{"compound": "V2ReAl", "space_group": "P4_2/mmc", "method": "DFT (PBEsol)", "formation energy per atom [eV atom⁻¹]": -0.30}